Calculated properties

PBE+D3(BJ) gives a (11-20) slab of MgZn4S5 (magnesium zinc sulfide) (about 8 Å thick (on the ordered crystal's own axes)) an electron affinity of 3.5 eV. HSE06@PBE predicts that the wurtzite AlP(10-10) surface (13.4 Å film) has an electron affinity of 3.7 eV. HSE06@PBE gives a sheet of 2H-SnS2 (space group P-3m1) (4 layers) an electron affinity of 5.0 eV. Measurements on SnS2 (P-3m1) find an electron affinity of 4.16 eV (single crystal, 300 K, slight surface contamination, possible band bending, XPS and IPES). optB86b-vdW predicts that a two-dimensional crystal of Mo3SSe7W (space group Cm) (2 layers) (remark: doubtful) has an electron affinity of 4.2 eV. RPBE predicts that the delta-Cl2Zn(1 0 0) surface (12.8 Å film) has an electron affinity of 3.5 eV. r²SCAN+rVV10 predicts that a two-dimensional crystal of BiITe (space group P3m1) (3 layers) (remark: doubtful) has an electron affinity of 3.9 eV. LDA predicts that a two-dimensional crystal of InS (indium sulfide) has an electron affinity of 3.9 eV. RPBE gives the GeO4Sn(0 0 1) surface (space group P21/c) (9.8 Å film) an electron affinity of 6.4 eV. PBE predicts that the (110) surface of zinc-blende InSb (space group F-43m) (9.4 Å film) has an electron affinity of 3.9 eV. When it is measured, the electron affinity is 4.59 eV (single crystal, (110) face, photoelectric threshold minus gap). HSE06 gives the Cd2HgSeTe2(11-20) surface (space group P3m1) (4.5 Å film) an electron affinity of 3.3 eV. PBE+D3 predicts that the antifluorite K2Se(1 1 1) surface (4.3 Å film) has an electron affinity of 1.3 eV. PBE predicts that a (010) slab of HfO2 (hafnium oxide) (about 8 Å thick) has an electron affinity of 1.8 eV. HSE06 gives a (10-10)-oriented surface of Sc2InN3 (scandium indium nitride) (space group P-3m1) (11.2 Å film) an electron affinity of 3.2 eV. r²SCAN gives a two-dimensional crystal of orthorhombic PdS2 (1 layer) an electron affinity of 4.5 eV. LDA gives a (11-20)-oriented surface of GaAl3O6 (gallium aluminum oxide) (space group R-3) (9.8 Å film) an electron affinity of 4.7 eV. PBEsol gives a neutral Sn vacancy (site 2 of 2) in a sheet of Sn3PbO4 (32-atom cell) (remark: doubtful) an electron affinity of 4.3 eV. PBE gives the SSeZn2(11-20) surface (space group P3m1) (3.9 Å film) an electron affinity of 2.5 eV. PBEsol predicts that the hexagonal diamond Si(0001) surface (15.9 Å film, hydrogen-capped) has an electron affinity of 3.7 eV. PBE predicts that the Al4As2BiSb(11-20) surface (space group R3m) (8.5 Å film) has an electron affinity of 4.0 eV. r²SCAN+rVV10 predicts that a (11-20)-oriented surface of Zr2Rh2BiSb (zirconium rhodium bismuth antimonide) (space group R3m) (9.0 Å film) has an electron affinity of 3.8 eV. PBEsol+D3 predicts that the zincblende MgSe(1 1 0) surface (8.4 Å film) has an electron affinity of 3.7 eV. optB86b-vdW gives a two-dimensional crystal of Hf3SSe5 an electron affinity of 5.6 eV. PBE gives a (0 1 0)-oriented surface of GaAl2P3 (gallium aluminum phosphide) (space group Imm2) (17.4 Å film) an electron affinity of 4.3 eV. LDA predicts that a (0 1 0)-oriented surface of Ta2O5 (tantalum oxide) (space group Pmmn) (19.5 Å film) has an electron affinity of 5.0 eV. Measurements on Ta2O5 (phase not stated) find an electron affinity of 3.2 eV.